Calculated properties

When MnZnAsO [P4mm, no. 99] is calculated with PBEsol+U (remark: doubtful), the electronic density of states near the Fermi level (within about 0.4 eV) is 0.319 states/eV per atom.

When a neutral gold-on-indium antisite in CaAu<sub>2</sub>In intermetallic [Fm-3m, no. 225] (32-atom supercell) is calculated with DFT-PBEsol, the electronic density of states near the Fermi level (within about 0.4 eV) is 0.361 states/eV per atom.

When Te substituting for Ni in LaNiO3 [R-3c] (25% Te) is calculated with DFT (r2SCAN), the electronic density of states near the Fermi level (within about 0.4 eV) is 0.007 states/eV per atom, the net spin magnetic moment per cell is 6 μB and the maximum site-projected spin moment is 1.680 μB.

When Sb substituting for Si in Co3Si [P63/mmc] (1 in 6) is calculated with hybrid DFT (HSE06), the electronic density of states near the Fermi level (within about 0.4 eV) is 0.510 states/eV per atom.

When Ti<sub>4</sub>N<sub>2</sub>PSb [P-6m2, no. 187] is calculated with DFT (r2SCAN), the electronic density of states near the Fermi level (within about 0.4 eV) is 0.524 states/eV per atom.

We ran AM05 on a zinc-for-cobalt substitution in cobalt aluminum silicide Co<sub>2</sub>AlSi<sub>2</sub> [P-3m1, no. 164] (1 of 12 replaced) and found that its electronic density of states near the Fermi level (within about 0.4 eV) is 0.256 states/eV per atom.

We ran DFT (r2SCAN) on the neutral yttrium vacancy (site 1 of 2) in CaLaY<sub>2</sub>Ru intermetallic [P4/mmm, no. 123] (30-atom supercell) and found that its electronic density of states near the Fermi level (within about 0.4 eV) is 0.942 states/eV per atom.

We ran r2SCAN-L on a calcium-for-yttrium substitution (14-fold site) in Y<sub>6</sub>AuAg<sub>5</sub> intermetallic [P2/m, no. 10] (1 of 12 replaced) and found that its electronic density of states near the Fermi level (within about 0.4 eV) is 0.729 states/eV per atom.

When delta-Pd2Al3 [P-3m1] is calculated with OFR2, the electronic density of states near the Fermi level (within about 0.4 eV) is 0.237 states/eV per atom.

When Zn substituting for Co in ZrIrCo4 [F-43m] (1 in 16) is calculated with DFT (r2SCAN), the electronic density of states near the Fermi level (within about 0.4 eV) is 0.961 states/eV per atom, the spin polarization near E<sub>F</sub> is -52.61 %, the net spin magnetic moment per cell is 25.84 μB and the maximum site-projected spin moment is 1.785 μB.

When Mg<sub>3</sub>La<sub>4</sub>Zn intermetallic [P4/mmm, no. 123] is calculated with GAM, the electronic density of states near the Fermi level (within about 0.4 eV) is 1.292 states/eV per atom.

When a lithium-for-palladium substitution (site 1 of 3) in Ba<sub>4</sub>Pd<sub>3</sub>Cu intermetallic [Pmm2, no. 25] (1 of 12 replaced) is calculated with DFT (r2SCAN), the electronic density of states near the Fermi level (within about 0.4 eV) is 0.507 states/eV per atom.

When Ti<sub>3</sub>In intermetallic [Pm-3n, no. 223] is calculated with DFT-PBEsol, the electronic density of states near the Fermi level (within about 0.4 eV) is 1.397 states/eV per atom.

When the neutral rhodium vacancy in Rh<sub>6</sub>BSn<sub>4</sub> [P6<sub>3</sub>/mmc, no. 194] (44-atom supercell) is calculated with vdW-DF-cx, the electronic density of states near the Fermi level (within about 0.4 eV) is 0.316 states/eV per atom.

We ran DFT (r2SCAN) on a gold-for-tin substitution in Ti<sub>5</sub>Sn<sub>3</sub> intermetallic [P6<sub>3</sub>/mcm, no. 193] (1 of 12 replaced) and found that its electronic density of states near the Fermi level (within about 0.4 eV) is 0.841 states/eV per atom.

We ran DFT-PBEsol on a neutral La vacancy (8-fold site) in La3Sn4Bi [I4/mcm] (32-atom cell) and found that its electronic density of states near the Fermi level (within about 0.4 eV) is 0.544 states/eV per atom.